{"formula": "alpha-alumina", "sg": "R-3c", "case": "Hf_{Al}–Ge_{Al} pair, charge +1, spin 1/2, about C3 symmetry, nucleus: Al with 6 O at 1.83 to 2.05 Å, 2.92 Å from the atom with the most spin, mean of 3 alike", "xc": "r2SCAN on HSE06 geometries", "remark": "this charge is never the stable one; the isotropic part lacks core polarization", "a_iso(²⁷Al) [MHz]": -4.21, "²⁷Al anisotropic hyperfine constant b (A∥ = a + 2b) [MHz]": 0.48}
{"formula": "2H-aluminum nitride", "case": "Mo_{Al} defect, charge 0, spin 1/2, about Cs symmetry, nucleus: Al with 4 N at 1.87 to 1.91 Å, 3.3 Å from the atom with the most spin, mean of 2 alike", "xc": "PBEsol on HSE06 geometries", "remark": "the ground state is unsure; the isotropic part lacks core polarization", "a_iso(²⁷Al) [MHz]": 8.20, "²⁷Al anisotropic hyperfine constant b (A∥ = a + 2b) [MHz]": 1.04}